Calculated properties

r2SCAN run on trigonal Al3PBi2 (P3m1, #156) (remark: without LO-TO splitting) finished: top zone-centre optical mode = 418 cm^-1
PBEsol run on Be3CdSeTe3 (R3m) (remark: doubtful) finished: average electronic part of the relative permittivity = 7.787, direction-averaged n(0) = 2.791
r2SCAN run on tetragonal Pb2Fe2OS2F2 (I4/mmm, #139), -3% biaxial strain in the (001) plane, other dimensions held (remark: doubtful: the run may have ended in a false, metastable or unconverged electronic or spin state) finished: minimum optical phonon frequency ω_min at the Γ point (imaginary modes negative) = 49.53 cm^-1
r2SCAN run on orthorhombic SrCu3Ag2 (Imm2, #44) finished: density of states within about 0.4 eV of the Fermi energy = 0.382 states/eV per atom, maximum zone-centre vibrational frequency of the computational cell = 232.3 cm^-1, E_mix (ref. SrAg5 and SrCu5, both F-43m) = 61.21 meV per atom
r2SCAN run on Ir2Si (P-62m) finished: minimum optical phonon frequency ω_min at the Γ point (imaginary modes negative) = -66.54 cm^-1
r2SCAN run on hexagonal LaCaSi4 (P6/mmm, #191) finished: volume per atom = 20.9 Å³/atom
HSE06 run on Ir2CuZn (P4mm) finished: bulk modulus B = 197 GPa
HSE06 run on rhombohedral germanium(II) selenide (R-3m, #166), +1.2% shear strain between [1-100] and [11-20] finished: computed band gap = 0.15 eV; vs lab value: unstrained GeSe (orthorhombic, Pnma): band gap 1.16 eV
PBEsol run on rhombohedral BeZn4S2Se3 (R3m, #160) (remark: without LO-TO splitting) finished: top zone-centre optical mode = 539 cm^-1
CHGNet 0.3.0 (machine-learned potential) run on rhombohedral Na3MnH6 (R-3, #148), -2.4% biaxial strain in the (11-20) plane (remark: without LO-TO splitting) finished: top zone-centre optical mode = 2032 cm^-1
PET-OMAD-S (machine-learned potential) run on TiTaCu2 (Pmmm) finished: G_Hill = 52.35 GPa, E_VRH = 140.6 GPa, VRH Poisson's ratio = 0.343, polycrystalline longitudinal sound velocity = 4.567 km/s, polycrystalline transverse sound velocity = 2.232 km/s, Debye temperature from elastic wave velocities = 309.3 K
r2SCAN+SOC run on tetragonal BaAgGaGe2 (I-4m2, #119) finished: density of states within about 0.2 eV of the Fermi energy = 0.261 states/eV per atom
HSE06+BSE run on cubic dimagnesium silicate (Fd-3m, #227), +2% biaxial strain in the (110) plane finished: refractive index at 589 nm including excitonic effects = 1.752; vs lab value: unstrained Mg2SiO4 (olivine): refractive index 1.651 (at 589 nm, mean index)
HSE06 run on trigonal CuAsSe (P-3m1, #164) finished: bulk modulus B = 66 GPa
PBEsol run on alpha-zinc pyrovanadate (C2/c, #15), -1.5% uniaxial strain along [001], other dimensions held finished: strain energy = 1.375 meV per atom, applied uniaxial stress (σ > 0 for tension) = -2.197 GPa
HSE06 run on Ba2LaNbO6 (I4/m), -0.8% uniaxial strain along [100] finished: minimum optical phonon frequency ω_min at the Γ point (imaginary modes negative) = -54.68 cm^-1